According to r2SCAN, a neutral Nb vacancy in Ta3Nb2 [I4/mmm] (25-atom cell, Nb-rich) has a formation enthalpy of 3.40 eV.
According to r2SCAN, Zn_Ga (5-fold site) in Ca2Pt4AgGa3 [P-4m2, tetragonal] (1 out of 12) has an a-axis length of 4.115 Å, a lattice parameter c of 11.16 Å, an average bond length at the dopant site (5 nearest neighbors) of 2.533 Å and a relative change in volume per atom of -0.019 %.
At the WC level, ordered GaP0.125As0.875 [Cmm2, orthorhombic] shows a computed max. energy gap near E_F of 0.573 eV and a computed HOMO-LUMO energy gap ΔE_HL of 0.573 eV.
At the PBEsol level, ScInGaAlN4 [Pm, monoclinic] shows a cell volume per atom of 12.8 A^3/atom.